First-principles data

compound, space group, system, functional, remark, result
vapor-phase elimination of atomic I from InI3 to give InI2, -, -, PBE0-D3(BJ)//ωB97X-D3(BJ), not checked against measurements, "bond strength (BDE, 0 K) 2.54 eV"
gas-phase reaction Hf(OEt)4 + H2S → Hf(OEt)3(SH) + EtOH, -, -, PBE0-D3(BJ), -, "imaginary frequency of the transition state (absolute value) 788 1/cm; r‡(S···H), breaking 1.562 angstrom; r‡(Hf···O), breaking 2.075 angstrom; length of the incipient O-H bond at the first-order saddle point 1.290 angstrom; length of the incipient Hf-S bond at the first-order saddle point 2.899 angstrom"
"gallium zinc oxide (amorphous, 1 Ga per 5 Zn)", -, "Zn atom (bonded to 4 O; 3.44 Å from the defect) at interstitial H (charge +1; as a hydroxyl; nearest metals Zn at 2.4 Å, Zn at 2.6 Å, Zn at 2.6 Å, Zn at 3.0 Å and Ga at 3.0 Å)", LAK on r2SCAN geometries, such values missed their lab check; a learned potential made the glass, ⁶⁷Zn quadrupolar coupling constant C_Q 26.0 MHz
isolated neutral Au–Pb atom pair, -, "lowest electronic state found, spin-unrestricted", scalar-relativistic MP2, unlike r2SCAN's, net number of unpaired electrons at 1.5 Å 1
alpha-quartz SiO2, "P3221, no. 154", "substitutional Sc impurity at the Si site, charge 0, spin 1/2, about C1 symmetry, nucleus: O with 1 Si at 1.59 Å and 1 Sc at 1.91 Å, 2.94 Å from the atom with the most spin", r2SCAN on HSE06 geometries, "HSE06, which gave the structure, may spread the hole too far; in a test radical the isotropic part was over 25% off the all-electron value", "Fermi contact hyperfine coupling a_iso of ¹⁷O -18.5 MHz; oxygen-17 anisotropic hyperfine constant b, defined by A∥ = a + 2b -19.9 MHz"
reaction AlH(CH3)2F* + TaF4* → Ta(CH3)F4* + AlH(CH3)F* on the Al-terminated Al3Ta(110) surface, -, -, rev-vdW-DF2, this method puts whole depositions too far uphill, reaction energy at infinite separation of the adsorbed species -0.01 eV
the gas-phase reaction CoCp(CO)(NCMe) → CoCp(CO) + MeCN, -, NCMe: acetonitrile, ωB97M-V//PBE0-D3(BJ), "this method missed its lab check; unsure, as CCSD(T) disagrees; a ground state's spin is unsure", "bond-breaking enthalpy at 298 K 34.8 kJ/mol; ΔrG (298 K, 1 bar) -11 kJ/mol; ΔrG (500 K, 1 bar) -44 kJ/mol; ΔrG (700 K, 1 bar) -76 kJ/mol"
the gas-phase dissociative electron attachment e⁻ + Ga(CH2Ph)Cl2 → GaCl2 + CH2Ph⁻, -, -, B2GP-PLYP-D3(BJ)//ωB97X-D3(BJ), not checked against measurements, thermochemical reaction threshold ΔE(0 K) 1.87 eV
"vacancy-compensated Be-substituted B1-Al0.75Sc0.25N (dopant cation fraction 18.8%, 6.25% of N sites empty)", -, "stress-free, one quasi-random Al27Sc12Be9N45 cell", r2SCAN+rVV10, -, ECN of Al 5.6; average length of bonds to Al 2.032 angstrom; ECN of Sc 5.3; average length of bonds to Sc 2.142 angstrom; ECN of Be 3.1; average length of bonds to Be 1.740 angstrom
clean (110) surface of tungsten, -, "reaction [S]* + HfCl4 → Cl* + [S]HfCl3* at a full inhibitor layer of butanethiol (bound by BuSH → C4H9* + S* + ½ H2; 2.7 per nm²), 1.48 nm² cell, gas at 10 Pa", transition-state theory on optB88-vdW//r2SCAN+rVV10, "not checked against measurements; an unconfirmed saddle; the product can fall back, so it assumes a further step that takes 1 s; the top may be a constrained point on the way into the layer; with estimated vibrations", "log10 of the net turnover frequency in s⁻¹ at 150 °C, neglecting competing reactions -6.5; log10 of the net turnover frequency in s⁻¹ at 250 °C, neglecting competing reactions -7.9; log10 of the net turnover frequency in s⁻¹ at 350 °C, neglecting competing reactions -8.9"
gas-phase reaction Hf(CH2SiMe3)(NMe2)3 → Hf(NMe2)3 + CH2SiMe3, -, -, a collision-limit estimate on PBE0-D3(BJ), not checked against measurements, upper-limit estimate of log10(k∞ / s⁻¹) at T = 200 °C -16.4; upper-limit estimate of log10(k∞ / s⁻¹) at T = 300 °C -9.9; upper-limit estimate of log10(k∞ / s⁻¹) at T = 400 °C -5.4
the gas-phase ligand exchange SiH3N(CH3)2 + Al(N(CH3)2)3 → SiH2(N(CH3)2)2 + AlH(N(CH3)2)2, -, -, ωB97M-V//ωB97X-D3(BJ), not checked against measurements; the saddle lies below the separated products; a lower saddle may exist, activation enthalpy at 298 K relative to the separated reactants on the singlet surface -7.5 kJ/mol
polar orthorhombic (Pca21) ZrO2 with Y on 6.25% of the cation sites and Nb on 6.25% of the cation sites, -, "(001) film at -2% biaxial strain, one quasi-random Zr28Y2Nb2O64 cell", r2SCAN+rVV10, -, "Q_Bader(Y), mean 2.24 e; Q_Bader(Zr), mean 2.69 e; Q_Bader(Nb), mean 2.88 e; Q_Bader(O), mean -1.33 e"
dissociative electron attachment to gas-phase SnH(NH2)2 producing SnH(NH2)⁻ and NH2, -, -, CCSD(T)//ωB97X-D3(BJ), not checked against measurements, thermochemical reaction threshold ΔE(0 K) 1.02 eV
"(Mg, Ta) co-doped layered hexagonal AlN with 8.33% Mg and 4.17% Ta on the cation sites, layers held flat", -, "stress-free, one quasi-random Al42Mg4Ta2N48 cell", r2SCAN+rVV10, -, "Q_Bader(Al), mean 2.52 e; Q_Bader(Mg), mean 1.71 e; Q_Bader(Ta), mean 2.56 e; Q_Bader(N), mean -2.46 e"
gas-phase reaction W(OEt)6 + H2O → W(OH)(OEt)5 + EtOH, -, -, transition-state theory on ωB97M-V//PBE0-D3(BJ), not checked against measurements; the barrier from the reactants' complex may be much higher, log10 of the effective first-order rate constant in s⁻¹ for 100 Pa of coreactant at 200 °C -6.4; log10 of the effective first-order rate constant in s⁻¹ for 100 Pa of coreactant at 300 °C -5.1; log10 of the effective first-order rate constant in s⁻¹ for 100 Pa of coreactant at 400 °C -4.1
"clean Si(001)-2×1, with its top two layers of Ge", -, "reaction Si2H6(g) → Si2H5* + H* (dissociative adsorption) at the two atoms of one dimer (bare Ge and bare Ge), 2.36 nm² cell", transition-state theory on rev-vdW-DF2//r2SCAN+rVV10, r2SCAN+rVV10 missed its lab check on barriers, "log10 of the gas-surface reaction rate in s⁻¹ per free site at a reactant gas pressure of 1 Torr and 400 °C 0.2; log10 of the gas-surface reaction rate in s⁻¹ per free site at a reactant gas pressure of 1 Torr and 600 °C 0.5; log10 of the gas-surface reaction rate in s⁻¹ per free site at a reactant gas pressure of 1 Torr and 800 °C 0.8; log10 of the gas-surface reaction rate in s⁻¹ per free site at a reactant gas pressure of 1 Torr and 1000 °C 1.1; log10[k(400 °C)/s⁻¹], starting from the adsorbed state 7.5; log10[k(600 °C)/s⁻¹], starting from the adsorbed state 8.5"
amorphous In-Ga-Zn oxide (In:Ga:Zn = 1:3:6), -, "Zn atom (neighbours O at 1.88, 1.92 and 2.03 Å; H at 1.72 Å; nearest metal Zn at 2.69 Å; 1.72 Å from the defect) at an O vacancy holding two H (charge +1; as two H on metals; the missing O was bonded to 4 Zn; nearest metals Zn at 1.8 Å, Zn at 2.1 Å, Zn at 2.5 Å, Zn at 2.8 Å and Ga at 3.4 Å)", LAK on r2SCAN geometries, a learned potential made the glass; the structure isn't a minimum in HSE06; the isotropic part lacks core polarization; this form is never the stable one in HSE06, ⁶⁷Zn isotropic hyperfine parameter A_iso -21.3 MHz; ⁶⁷Zn hyperfine tensor eigenvalue closest to zero -12.4 MHz; intermediate-magnitude ⁶⁷Zn A-tensor principal component -22.7 MHz; largest-magnitude ⁶⁷Zn A-tensor principal component -28.7 MHz
tetragonal BaTiO3, P4mm, "Mg on Ti's site, with the pure elements as reservoirs", HSE, the perfect host is probably unstable at 0 K; a hybrid suits this metal reservoir poorly; not checked against measurements, formation energy with the Fermi level at midgap 3.76 eV; equilibrium charge state for a mid-gap Fermi level -2 e; formation energy in the +1 charge state with the Fermi level at the valence band maximum 5.68 eV; formation energy in the -2 charge state with the Fermi level at the valence band maximum 7.13 eV
a free-standing (001) film of 5 cation layers cut from polar orthorhombic (Pca21) ZrO2, -, "polar axis c, bare, faces named by its polarization as cut", r2SCAN+rVV10, "not checked against measurements; the film left that phase as it relaxed, and what it became depends on the search", "surface excess energy per unit area relative to the parent crystal, averaged over both sides 2.086 J/m^2; energy with respect to the bulk monoclinic (P21/c) phase 730.0 meV per cation; E_vac(P+ face) − E_vac(P− face) -0.24 eV"
monoclinic Ga2O3, -, "substitutional Ti impurity at the Ga site adjacent to interstitial O, in its lowest form at each charge", DD-r2SCAN, the pair may not be bound; the supercell may bias an open shell's anisotropy; not checked against measurements, "dE_f/dε_∥ ((001) biaxial strain, tension positive, charge state +2, EF = E_VBM) -126 meV/%; strain sensitivity of the charged-state formation energy at the VBM, q = +2, uniaxial tensile stress along [100], signed per unit tensile strain -7 meV/%"
pristine platinum (111) substrate, -, "C atom (in C5MoO5; bonded to O and Mo, and to Pt of the surface; one of 3 alike) of the adsorbed product of the step Mo(CO)6 → Mo(CO)5* + CO*, coverage 0.94 per nm²", PBEsol ΔSCF on r2SCAN+rVV10 geometries, "its lab check passed, but had no case like this; the program warned about the relaxation's electronic state; the product may have lower forms", BE(C 1s) relative to the Fermi edge with single-line experimental calibration 285.53 eV
"initially bare β-Si3N4(10-10), after replacing 0.8 N per nm² by 3 Cl each", -, 1.32 nm² cell, r2SCAN+rVV10, "a rebuilt layer, which a real surface needn't reach", "initial-state mean Bader charge of the surface silicon atoms that go on to bond 1 added Cl 3.12 e; average Bader charge on surface Si atoms with 1 added Cl, after surface modification 3.18 e; average backbond length to N before the modification for surface Si bound to 1 of the added Cl (intact backbonds only) 1.644 angstrom; mean Si–N back-bond length after modification, intact back bonds of surface Si bonded to 1 added Cl 1.734 angstrom"
interstitial O2 molecule in InGaZnO4 (amorphous), -, "at a site beside a void where it rests at charge 0 as a triplet O2 molecule, with O bonded to In at 2.62 Å, and O bonded to no metal", HISS, "a learned potential made the glass; not checked against measurements, and a related check on crystals missed; one site in one model; includes a lasting rearrangement of the glass", effective electron–electron correlation energy U 0.10 eV